Calculated properties

Compound  System  Theory  Remark  Result
antipolar orthorhombic (Pbca) Hf0.5Zr0.5O2 with La on 3.12% of the cation sites, Y on 3.12% of the cation sites and compensating vacancies on 1.56% of the O sites  stress-free, one quasi-random Hf15Zr15LaYO63 cell  r2SCAN+rVV10  -  cell volume divided by the number of cation sites 33.73 Å^3
a-InGaZnO4 obtained at a quenching rate of 270 K ps⁻¹  O atom (bonded to 2 Ga and 1 Zn; 3.98 Å from the defect) at interstitial H (charge -1; as a hydroxyl; nearest metals Ga at 2.2 Å, Ga at 2.3 Å, Ga at 2.6 Å, Zn at 2.7 Å and Ga at 2.8 Å)  DFT-r2SCAN  such values missed their lab check; a learned potential made the glass; metals trap two of the electrons, and in HSE06 such forms are almost never as stable as charge +1; includes a lasting rearrangement of the glass  NQCC C_Q for ¹⁷O 4.97 MHz; electric field gradient asymmetry parameter 0.26